First-principles data

According to rev-vdW-DF2, Pt(CO)2* decomposition to Pt(CO)* + CO* on an Si-terminated PtSi(011) slab with axes labelled so that b < a < c (remark: this method missed its lab check) has an intrinsic activation energy of the surface step, from the adsorbed reactant of 0.62 eV.

According to optB88-vdW//rev-vdW-DF2, Ir–F bond scission in IrF* to give Ir* and F* on O-modified Ir(211) (11.0 O adatoms per nm²) (in-plane cell area 1.09 nm²) (remark: the same calculation in rev-vdW-DF2 missed its lab check on clean surfaces' barriers; the layer rearranges into a higher form than its reference, and a lower one may exist; the barrier may be too high, as the path starts above the reactants' lowest state; the search may have missed a lower arrangement of the layer) has an intrinsic activation energy of the surface step, from the adsorbed reactant of 0.42 eV.